Calculated properties

r²SCAN+rVV10 predicts that LaBi5O9 (Cm) (remark: has imaginary modes) has a most imaginary phonon frequency of -129 cm-1, a highest phonon frequency of 625 cm-1 and a highest longitudinal phonon frequency at gamma of 625 cm-1.
r2SCAN meta-GGA gives Y2TiSnO7 (Imma) (remark: has imaginary modes) a most imaginary phonon frequency of -86 cm-1 and a highest phonon frequency of 804 cm-1.
r²SCAN+U gives Fe3MoO12Sr4 (P4/mmm, tetragonal) (remark: has imaginary modes) a most imaginary phonon frequency of -133 cm-1 and a highest phonon frequency of 866 cm-1.
r2SCAN meta-GGA gives Cr5InS8 (P1, triclinic) (remark: has imaginary modes) a most imaginary phonon frequency of -26 cm-1, a highest phonon frequency of 396 cm-1 and a highest longitudinal phonon frequency at gamma of 392 cm-1.